Within mBJ, ordered Cs0.5K0.5GeI3 (R3m) is found to have a hole mass (harmonic mean over directions) of 0.205 m_e.